{"compound": "gaseous TaClBr2", "system": "name: dibromochlorotantalum", "method": "CCSD(T)//ωB97X-D3(BJ)", "remark": "not checked against measurements; a ground state's spin is unsure", "first vertical ionization energy [eV]": 7.50, "adiabatic ionization potential [eV]": 7.30, "EA_v [eV]": 1.38, "EA_ad [eV]": 1.61}
{"compound": "gaseous AgBr", "system": "name: silver monobromide", "method": "r2SCAN-D4//ωB97X-D3(BJ)", "remark": "includes a large, rough spin-orbit shift", "first vertical ionization energy [eV]": 9.43}
{"compound": "gaseous AlCl3(SMe2)", "system": "name: trichloro(dimethyl sulfide)aluminium", "method": "ωB97M-V//ωB97X-D3(BJ)", "remark": "not checked against measurements", "first vertical ionization energy [eV]": 10.66, "adiabatic IE to a weakly bound cationic complex of fragments [eV]": 9.45, "AEA (anion consists of loosely bound fragments) [eV]": 1.10, "VDE of the anionic complex of weakly interacting fragments [eV]": 4.92}
{"compound": "gaseous YCl2", "system": "name: yttrium dichloride", "method": "B2GP-PLYP-D3(BJ)//ωB97X-D3(BJ)", "remark": "not checked against measurements", "first vertical ionization energy [eV]": 6.72, "adiabatic ionization potential [eV]": 6.63, "EA_v [eV]": 1.38, "EA_ad [eV]": 1.52, "vertical detachment energy of the anion [eV]": 1.62}
{"compound": "gaseous TiF4(NMe3)", "system": "name: tetrafluoro(trimethylamine)titanium", "method": "B2GP-PLYP-D3(BJ)//ωB97X-D3(BJ)", "remark": "not checked against measurements", "first vertical ionization energy [eV]": 10.63, "adiabatic IE to a weakly bound cationic complex of fragments [eV]": 8.57, "EA_v [eV]": 0.20, "EA_ad [eV]": 1.11, "vertical detachment energy of the anion [eV]": 1.89}
{"compound": "gaseous OsBr2", "system": "name: osmium dibromide", "method": "r2SCAN-D4//ωB97X-D3(BJ)", "remark": "not checked against measurements", "first vertical ionization energy [eV]": 8.54, "adiabatic ionization potential [eV]": 8.52, "EA_v [eV]": 2.95, "EA_ad [eV]": 2.98, "vertical detachment energy of the anion [eV]": 2.84}
{"compound": "gaseous SnCl2(NCMe)", "system": "name: (acetonitrile)dichlorotin", "method": "ωB97M-V//ωB97X-D3(BJ)", "remark": "not checked against measurements", "first vertical ionization energy [eV]": 9.53, "adiabatic ionization potential [eV]": 8.50, "EA_v [eV]": 0.38, "AEA (anion consists of loosely bound fragments) [eV]": 1.49, "VDE of the anionic complex of weakly interacting fragments [eV]": 2.22}
{"compound": "gaseous PtOF2", "system": "name: difluorooxoplatinum", "method": "PBE0-D3(BJ)//ωB97X-D3(BJ)", "remark": "not checked against measurements", "first vertical ionization energy [eV]": 11.47, "adiabatic ionization potential [eV]": 10.86, "EA_v [eV]": 3.21, "EA_ad [eV]": 3.72, "vertical detachment energy of the anion [eV]": 4.06}
{"compound": "gaseous GaMe2F", "system": "name: fluorodimethylgallium", "method": "ωB97M-V//ωB97X-D3(BJ)", "first vertical ionization energy [eV]": 10.33}
{"compound": "gaseous ZnClI", "system": "name: chloroiodozinc", "method": "PBE0-D3(BJ)//ωB97X-D3(BJ)", "first vertical ionization energy [eV]": 10.00}
{"compound": "gaseous tBuNH2", "system": "name: tert-butylamine", "method": "r2SCAN-D4//ωB97X-D3(BJ)", "remark": "this method's mean absolute error is over its lab check's limit", "first vertical ionization energy [eV]": 9.00}
{"compound": "gaseous CH2=C=O", "system": "name: ketene", "method": "r2SCAN-D4//ωB97X-D3(BJ)", "remark": "this method's mean absolute error is over its lab check's limit", "first vertical ionization energy [eV]": 9.61}